Calculated properties

SiH4 adsorption complex on hydroxylated rutile SnO2(110) (4.7 terminal OH/nm², 4.7 bridging OH/nm²), adsorbed without dissociation, 0.78/nm² | rev-vdW-DF2//r2SCAN+rVV10 (remark: not checked against measurements; depends on the slab's thickness) | energy of adsorption, negative when adsorption is favorable: -0.21 eV
BH3 on clean Cu(111), adsorbed without dissociation, 1.14/nm² | RPBE (remark: the same calculation in r2SCAN+rVV10 missed its lab check; counts from the monomer, though the vapour can be largely dimers) | energy of adsorption, negative when adsorption is favorable: -0.99 eV
SiH4 adsorbed at the hydroxylated (001) surface of anatase TiO2, with a terminal OH density of 4.7 nm⁻², adsorbed without dissociation, 0.78/nm² | HSE06-D3//r2SCAN+rVV10 (remark: not checked against measurements; the real surface's reconstruction is left out) | energy of adsorption, negative when adsorption is favorable: -0.35 eV
MoF3 adsorbed on Mo/Si-terminated tetragonal MoSi2(110) | rev-vdW-DF2 (remark: this method missed its lab check) | Ead (negative = bound): -4.01 eV | E_f [reference phases: Mo(s), HF(g), H2(g)]: -2.50 eV
W(CO)6 adsorbed on bare β-Ga2O3(010), coverage 0.73 per nm², intact | HSE06-D3//r2SCAN+rVV10 (remark: not checked against measurements; the surface is metastable, as it has a lower form) | energy of adsorption, negative when adsorption is favorable: -1.73 eV
PhSH adsorbed on dried amorphous SiO2, with strained, exposed Si and 1.4 free OH per nm², adsorbed without dissociation, 0.69/nm² | RPBE-D3//r2SCAN+rVV10 (remark: the same calculation in r2SCAN+rVV10 missed its lab check; one small patch, and a learned potential made the glass; the surface is metastable, as it has a lower form) | energy of adsorption, negative when adsorption is favorable: -1.02 eV
molecularly adsorbed 1,3-cyclopentadiene on Mo(111) | optB88-vdW//rev-vdW-DF2 (remark: the same calculation in rev-vdW-DF2 missed its lab check) | Ead (negative = bound): -2.22 eV | E_form using CH4 gas and H2 gas as references: 3.75 eV
Ti(NMe2)4 adsorbed on Si(111), with one CH3 on each top Si atom, coverage 0.87 per nm², intact | RPBE-D3//r2SCAN+rVV10 (remark: not checked against measurements) | energy of adsorption, negative when adsorption is favorable: -0.52 eV
atomic N adsorbed on fluorinated wurtzite ZnO(10-10), with 11.9 F per nm², coverage of 0.75 nm⁻² | rev-vdW-DF2//r2SCAN+rVV10 (remark: not checked against measurements; the surface is metastable, as it has a lower form; a bond of the surface opens) | energy of adsorption, negative when adsorption is favorable: -2.04 eV | adsorption energy relative to ½ N2: 3.12 eV
ZrCl4/Si0.5Ge0.5(100)-p(2×2), bare surface, buckled dimers, adsorbed without dissociation, 0.82/nm² | r2SCAN+rVV10 (remark: this method missed its lab check; one random arrangement of the alloy) | energy of adsorption, negative when adsorption is favorable: -1.61 eV
atomic O adsorbed on amorphous Si3N4 with 4.3 F and 4.3 NH per nm², coverage of 0.86 nm⁻² | ωB97M-V//r2SCAN+rVV10 (remark: not checked against measurements; one small patch, and a learned potential made the glass; the surface is metastable, as it has a lower form; a bond of the surface opens) | energy of adsorption, negative when adsorption is favorable: -5.53 eV | adsorption energy relative to ½ O2: -2.85 eV
Ru(10-11) with adsorbed CHCOH | RPBE//rev-vdW-DF2 (remark: the same calculation in rev-vdW-DF2 missed its lab check) | Ead (negative = bound): -3.06 eV | formation energy referenced to gas-phase CH4, H2O and H2: 2.58 eV
MgCp2 adsorbed on Ge(100)-(2×1), with one H on each dimer atom, adsorbed without dissociation, 0.78/nm² | HSE06-D3//r2SCAN+rVV10 (remark: not checked against measurements) | energy of adsorption, negative when adsorption is favorable: -0.66 eV
Ta(CH3)3Cl2/ε-TaN(10-11) (N-terminated surface) | rev-vdW-DF2 (remark: this method missed its lab check; some starts fell apart, so it may be short-lived) | Ead (negative = bound): -3.46 eV | formation energy taking Ta(s), CH4(g), HCl(g) and H2(g) as the reference states: -2.58 eV
MeCpH adsorbed on Ir(111), MeCpH: 1-methylcyclopentadiene | RPBE//rev-vdW-DF2 (remark: the same calculation in rev-vdW-DF2 missed its lab check) | Ead (negative = bound): -0.79 eV | E_form using CH4 gas and H2 gas as references: 6.34 eV
W(110) with adsorbed WO2Br | optB88-vdW//rev-vdW-DF2 (remark: the same calculation in rev-vdW-DF2 missed its lab check) | Ead (negative = bound): -5.31 eV | formation energy taking W(s), HBr(g), H2O(g) and H2(g) as the reference states: -3.93 eV
SiH3N(CH3)2 adsorbed on the silicon-terminated (021) face of the C49 polymorph of TiSi2 (a axis shortest, b axis longest) | optB88-vdW//rev-vdW-DF2 (remark: the same calculation in rev-vdW-DF2 missed its lab check; the surface itself rearranges) | Ead (negative = bound): -1.17 eV | formation energy w.r.t. CH4(g) + NH3(g) + SiH4(g) + H2(g): 0.41 eV
H2 adsorbed on the fluorinated m-HfO2(-111) surface with a surface F density of 18.3 nm⁻², adsorbed without dissociation, 0.76/nm² | HSE06-D3//r2SCAN+rVV10 (remark: not checked against measurements; the surface is metastable, as it has a lower form) | energy of adsorption, negative when adsorption is favorable: -0.11 eV
HiPr-amd adsorbed on Co(0001), HiPr-amd: N,N'-diisopropylacetamidine | RPBE//rev-vdW-DF2 (remark: the same calculation in rev-vdW-DF2 missed its lab check) | Ead (negative = bound): 1.00 eV | formation energy referenced to gas-phase CH4, NH3 and H2: 9.25 eV
BCl3 adsorbed at the fluorinated (0001) face of α-Al2O3, 15.3 bridging F per square nanometre, adsorbed without dissociation, 0.73/nm² | RPA+rSE@PBEsol//r2SCAN+rVV10 (remark: not checked against measurements) | energy of adsorption, negative when adsorption is favorable: -0.25 eV
SiH3N(C(CH3)(NCH(CH3)2))(CH(CH3)2) on the Co/Si-terminated CoSi(100) surface | optB88-vdW//rev-vdW-DF2 (remark: the same calculation in rev-vdW-DF2 missed its lab check; some starts fell apart, so it may be short-lived) | Ead (negative = bound): -2.51 eV | formation energy w.r.t. CH4(g) + NH3(g) + SiH4(g) + H2(g): 3.86 eV
SiO adsorbate on the aluminum-terminated (001) face of θ-CuAl2 | r2SCAN+rVV10//rev-vdW-DF2 (remark: the same calculation in rev-vdW-DF2 missed its lab check) | Ead (negative = bound): -2.97 eV | formation energy referenced to gas-phase H2O, SiH4 and H2: -1.22 eV
NH3 on NH-precovered Rh(111) (7.9 NH/nm²), simulation cell of 1.01 nm² in the surface plane | optB88-vdW//rev-vdW-DF2 (remark: the same calculation in rev-vdW-DF2 missed its lab check on clean surfaces) | Ead (negative = bound): -0.36 eV
CH3I adsorbed at the Ru/Si-terminated (110) face of CsCl-type RuSi | r2SCAN+rVV10//rev-vdW-DF2 (remark: the same calculation in rev-vdW-DF2 missed its lab check) | Ead (negative = bound): -0.95 eV | formation energy referenced to gas-phase CH4, HI and H2: -0.22 eV
hexafluorobutadiene adsorbed on 4H-SiC(0001), with one OH on each top Si atom, coverage 1.02 per nm², intact | RPBE-D3//r2SCAN+rVV10 (remark: not checked against measurements; an idealized termination) | energy of adsorption, negative when adsorption is favorable: -0.30 eV
AlMe3 adsorbed on zinc-blende ZnS(110), with one H2S for each top Zn, a third of them split into SH and H, adsorbed without dissociation, 0.82/nm² | HSE06-D3//r2SCAN+rVV10 (remark: not checked against measurements; counts from the monomer, though the vapour can be largely dimers) | energy of adsorption, negative when adsorption is favorable: -1.06 eV
methanol/Pd(111) adsorption system with a clean substrate surface, adsorbed without dissociation, 0.95/nm² | RPBE (remark: the same calculation in r2SCAN+rVV10 missed its lab check) | energy of adsorption, negative when adsorption is favorable: -0.06 eV
SiBr4 adsorbed on Si-terminated ZrSi2(021) (axes c < a < b) | r2SCAN+rVV10//rev-vdW-DF2 (remark: the same calculation in rev-vdW-DF2 missed its lab check) | Ead (negative = bound): -0.50 eV | formation energy referenced to gas-phase HBr, SiH4 and H2: -3.63 eV
AlMe2Cl adsorbed on AlN(0001), with three F for every four top Al atoms, adsorbed without dissociation, 1.00/nm² | RPBE-D3//r2SCAN+rVV10 (remark: not checked against measurements; the slab has an unscreened polarization field; counts from the monomer, though the vapour can be largely dimers; at best metastable, as a reacted form is lower in r2SCAN+rVV10; a bond of the surface opens) | energy of adsorption, negative when adsorption is favorable: -2.81 eV
ZrCp(NMe2)3 adsorbed on bare InP(110), adsorbed without dissociation, 0.68/nm² | RPBE-D3//r2SCAN+rVV10 (remark: the same calculation in r2SCAN+rVV10 missed its lab check) | energy of adsorption, negative when adsorption is favorable: -1.15 eV
cyclo[C(CH2CH3)(SiI3)CHCHCHCH]* on Ni-terminated δ-Ni2Si(100) (b < a < c setting) | optB88-vdW//rev-vdW-DF2 (remark: the same calculation in rev-vdW-DF2 missed its lab check) | Ead (negative = bound): -2.05 eV | formation energy w.r.t. CH4(g) + SiH4(g) + HI(g) + H2(g): 2.85 eV
AlH(CH3)2(ads) on (Al,Ni)-terminated NiAl(110) with CO(ads) already present at 8.5 nm⁻², simulation cell of 0.94 nm² in the surface plane | RPBE//rev-vdW-DF2 (remark: the same calculation in rev-vdW-DF2 missed its lab check on clean surfaces) | Ead (negative = bound): 0.45 eV